{"formula": "Si3N4", "case": "PKA on the Si sublattice, β-Si3N4 structure, bonded to 4 N, 182-atom cell at 0 K, kicked about 3° off [11-20], 25° from pointing at a bonded neighbour, on a line that passes 0.7 Å from the N atom 1.6 Å ahead, one trajectory after a recoil of 39.1 eV", "xc": "r2SCAN molecular dynamics", "recoil atom kinetic energy after 36.65 fs [eV]": 0.49, "recoil atom kinetic energy after 56.15 fs [eV]": 0.40, "recoil atom kinetic energy after 82.54 fs [eV]": 1.37, "recoil atom kinetic energy after 123.12 fs [eV]": 1.49, "recoil atom kinetic energy after 186 fs [eV]": 0.40, "recoil atom kinetic energy after 276.76 fs [eV]": 0.05}
{"formula": "Si", "sg": "Fd-3m", "case": "recoiling Si atom, bonded to 4 Si, 144-atom cell at 0 K, kicked along [0.77 -1 0.16], 43° from pointing at a bonded neighbour, on a line that passes 0.7 Å from the Si atom 3.8 Å ahead, one trajectory after a recoil of 14.3 eV", "xc": "r2SCAN molecular dynamics", "recoil atom kinetic energy after 38.06 fs [eV]": 3.40, "recoil atom kinetic energy after 57.57 fs [eV]": 1.48, "recoil atom kinetic energy after 84.37 fs [eV]": 0.47}
{"formula": "Al2O3", "case": "PKA on the Al sublattice, corundum structure, bonded to 6 O, 190-atom cell at 0 K, kicked about 3° off the line of one of its bonds, away from that neighbour, 14° from pointing at a bonded neighbour, 61° from the c axis, on a line that passes 0.5 Å from the O atom 1.9 Å ahead, one trajectory after a recoil of 29.7 eV", "xc": "r2SCAN molecular dynamics", "recoil atom kinetic energy after 3.92 fs [eV]": 25.29, "recoil atom kinetic energy after 4.76 fs [eV]": 22.40, "recoil atom kinetic energy after 7.77 fs [eV]": 8.82, "recoil atom kinetic energy after 10.79 fs [eV]": 4.42, "recoil atom kinetic energy after 16.36 fs [eV]": 3.16, "recoil atom kinetic energy after 25.21 fs [eV]": 1.37}
{"formula": "SiGe", "sg": "F-43m", "case": "recoiling Si atom, bonded to 4 Ge, 144-atom cell at 0 K, kicked along [-1 -0.72 0.65], 11° from pointing at a bonded neighbour, on a line that passes 0.5 Å from the Ge atom 2.4 Å ahead, one trajectory after a recoil of 20.6 eV", "xc": "r2SCAN molecular dynamics", "recoil atom kinetic energy after 3.82 fs [eV]": 18.64, "recoil atom kinetic energy after 4.81 fs [eV]": 17.20, "recoil atom kinetic energy after 8.17 fs [eV]": 8.86, "recoil atom kinetic energy after 11.24 fs [eV]": 2.08, "recoil atom kinetic energy after 16.81 fs [eV]": 4.82, "recoil atom kinetic energy after 26.01 fs [eV]": 4.36}